crystal	symmetry	functional	incompressibility [GPa]
GaAl3P3Sb	#160	GGA-PBEsol	75
AuFe2Zn	#123	HSE06 hybrid DFT	126
Ti3Al2	R-3m	PET-OMat-S (machine-learned potential)	111
CaLaRu4P4	#65	HSE12s	87
Hf2PbGeO8	#35	PET-OMat-S (machine-learned potential)	180
RbLiCaTe2	#119	GGA-PBEsol	15
Mg3HgO4	#12	MACE-MPA-0 (machine-learned potential)	128
Zr2Zn2GaSn	#187	GGA-PBEsol	116